Calculated properties

We ran r2SCAN+rVV10 on ordered InSb₀.₇₅As₀.₂₅(1 0 0) (space group P4̄3m, No. 215) (terminated by half a layer of Sb over 2 In) and found that its azimuthally averaged tensile surface stress is 0.9 N/m.
When Zr₅AlPb₃(101̄0) (space group P6₃/mcm, No. 193) (terminated by Pb over Zr) is calculated with r2SCAN meta-GGA, the azimuthally averaged tensile surface stress is 2.4 N/m.
We ran r2SCAN meta-GGA on Ag₂ZnSiSe₄(1 1 0) (space group I4̄, No. 82) (terminated by half a layer of AgZn over Se) and found that its azimuthally averaged tensile surface stress is 0.1 N/m.
We ran r2SCAN meta-GGA on Tm₂Cu₂In(1 1 0) (space group P4/mbm, No. 127) (terminated by half a layer of In over Tm) and found that its azimuthally averaged tensile surface stress is 0.7 N/m.
We ran r2SCAN+rVV10 on the (010) surface of InSb-IV (space group Cmcm) (ending in In2Sb2 over InSb) and found that its azimuthally averaged tensile surface stress is 0.9 N/m.
When TmPd₂Si₂(1 0 1) (space group I4/mmm, No. 139) (terminated by half a layer of Tm over Pd) is calculated with r2SCAN meta-GGA, the azimuthally averaged tensile surface stress is 0.6 N/m.
When the (110) surface of Ca5Ag2Ga (space group I4/mcm) (ending in half a plane of Ca4Ag2 over Ag) is calculated with r2SCAN meta-GGA, the azimuthally averaged tensile surface stress is 0.5 N/m.
We ran r2SCAN meta-GGA on CaNbO₃(0 0 1) (space group Pnma, No. 62) (terminated by 2 O over O) and found that its azimuthally averaged tensile surface stress is 2.5 N/m.